Calculated properties

## garnet-type Ca3Rh2Ge3O12
r²SCAN results
remark: without LO-TO splitting
highest phonon wavenumber at q = 0 (without LO–TO splitting): 798 cm^-1

## C8H16Ba2O14 (space group #2)
r²SCAN+rVV10 results
specific heat capacity at constant volume cV (T = 298 K): 0.774 kJ/(kg K)

## C2H3InO5 (space group I-42d)
r²SCAN and r²SCAN+rVV10 results
remark: signs depend on the cell's orientation
clamped-ion electro-optic coefficient r41: -0.06 pm/V
clamped-ion electro-optic coefficient r63: -0.06 pm/V

## BaPr2PdO5 (space group P4/mbm)
r²SCAN results
remark: 4f levels left out
calculated energy band gap: 2.7 eV

## InCrAsO6 (space group P42nm)
r²SCAN+U results
remark: has imaginary modes
phonon ω_min (imaginary modes negative): -16 cm^-1

## Ag1 Ba1 Bi1 (space group #194)
r²SCAN+rVV10 results
average linear coefficient of thermal expansion (CTE) at 100 K: 12.8 ×10⁻⁶ K⁻¹
average linear coefficient of thermal expansion (CTE) at 200 K: 14.2 ×10⁻⁶ K⁻¹
average linear coefficient of thermal expansion (CTE) at 300 K: 14.5 ×10⁻⁶ K⁻¹
average linear coefficient of thermal expansion (CTE) at 400 K: 14.6 ×10⁻⁶ K⁻¹
average linear coefficient of thermal expansion (CTE) at 500 K: 14.7 ×10⁻⁶ K⁻¹
average linear coefficient of thermal expansion (CTE) at 700 K: 14.7 ×10⁻⁶ K⁻¹

## Ba2 F4 O3 W1 (space group #9)
r²SCAN results
remark: signs depend on the cell's orientation
piezoelectric stress coefficient e31: 0.00 C/m²
piezoelectric stress coefficient e32: -0.09 C/m²
piezoelectric stress coefficient e33: 0.49 C/m²
piezoelectric stress coefficient e35: -0.37 C/m²

## Ba3Sr4O7 (space group Immm)
r²SCAN results
E above hull: 36 meV atom⁻¹
crystal binding energy relative to isolated atoms: 5.22 eV atom⁻¹
density: 5.46 g/cm^3